Calculated properties

Formula	Symmetry	Case	Method	Remark	Result
Y2NO	R-3m	Cl substituting for N, 1 in 7	LDA	doubtful: it includes the strain energy of another functional's geometry	substitution energy 2.78 eV
monoclinic ordered Ta₀.₅Nb₀.₅W₀.₅Mo₁.₅	P2₁/m, No. 11	(100) slab, 13.5 Å film	HSE06	-	calculated band gap 0.00 eV
Pt2ZnAu	C2/c	-	HSE12s	-	density of states within about 0.4 eV of the Fermi level 0.314 states/eV per atom; highest zone-centre vibration of the computed cell 177.2 cm⁻¹; energy of mixing from PtZn and PtAu in the Pmmn structure -29.46 meV/atom
PdAl	P213	Mo substituting for Al, 1 in 16	PBEsol+DMFT	-	largest lasting moment of a d shell in the paramagnet 0.576 μB; largest instantaneous moment of a d shell 1.967 μB
tetragonal chromium dibromide (CrBr₂)	P4₂/mnm, No. 136	(001) slab, 5.6 Å film	r2SCAN	-	surface energy 0.54 J/m²
tetragonal Al₂Ru₃Ti	P4/mmm, No. 123	(110) slab, 8.5 Å film	r2SCAN	-	work function 4.61 eV
tetragonal GaInCdGeN₄	I4̄, No. 82	-	HSE06	-	mean electron mass 0.15 electron masses
hexagonal SnPt	-	Bi(Sn) center, 1 in 16	r2SCAN	-	lattice constant a 4.156 Å; lattice constant c 5.484 Å; mean distance from the doped site to its 6 nearest neighbours 2.828 Å; change in volume per atom 0.841 %